First-principles data

[HSE12] Pd3Bi (Pmma, #51), (100)-oriented surface, 11.7 Å film: workfunction = 4.51 eV
[DFT-PBEsol] Ta2Nb9 (C2/m, #12), (001)-oriented surface, 18.6 Å film: workfunction = 3.93 eV
[r2SCAN+SOC] Hf2TiTe6, neutral vacant Te site (VTe) (next to 3 Hf) in a sheet, 27-atom cell: workfunction = 4.64 eV
[r2SCAN+SOC] BaPt4Si4 (I4/m), (100) surface, 4.2 Å film: workfunction = 4.54 eV